Simulation summary

At the r²SCAN on r²SCAN+rVV10 geometries level, a surface O atom (bonded to Si, and to Ta of the adsorbate; 0.3 Å below the adsorbate-free surface's top heavy atom) beside the adsorbed product of the step O-TaCl4* + AlMe3 → O-TaMeCl3* + AlMe2Cl (earlier: TaCl5 binds at O-H and loses Cl as HCl) on α-cristobalite SiO2 (101) with silanol number α_OH = 4.9 nm⁻² (single silanols) (adsorbed at an areal density of 0.61/nm²) (remark: the product may have lower forms) shows an atoms-in-molecules (AIM) charge on O in the ground state of -1.35 e and an atoms-in-molecules (AIM) charge on O with the core vacancy present and its charge counted of -0.81 e.
According to r²SCAN on r²SCAN+rVV10 geometries, a surface O atom (bonded to H and Hf, and to C of the adsorbate; donating an H bond to O; 0.3 Å below the adsorbate-free surface's top heavy atom) beside intact adsorbed acetone on amorphous HfO2 surface at a coverage of 6.7 OH per nm² (adsorbed at an areal density of 0.84/nm²) (remark: one small patch, and a learned potential made the glass; a bond of the surface opens) has an atoms-in-molecules (AIM) charge on O in the ground state of -1.20 e and an atoms-in-molecules (AIM) charge on O with the core vacancy present and its charge counted of -0.80 e.
According to r²SCAN on r²SCAN+rVV10 geometries, a surface O atom (bonded to 2 Al; 3.7 Å below the adsorbate-free surface's top heavy atom) beside reacted H2O (split into OH (on Al) and H (on O)) on bare a-Al2O3 surface (adsorbed at an areal density of 0.90/nm²) (remark: one small patch, and a learned potential made the glass; other products may be lower) has an atoms-in-molecules (AIM) charge on O in the ground state of -1.63 e and an atoms-in-molecules (AIM) charge on O with the core vacancy present and its charge counted of -0.90 e.